Calculated properties

ScHfPd4 in C2/m / r²SCAN / resistivity times mean free path along worst axis 16.0 ×10⁻¹⁶ Ω m²
MgPd9Sn2 in P4/mmm / r²SCAN / interband ε2 (3 eV) 11 / interband ε2 (5 eV) 5.8
DyMo2SbO9 in C2/c / r²SCAN / volume 15.5 Å³/atom
Sc3I7Br in P3m1 / r2SCAN+rVV10 / spin polarisation of current 100 %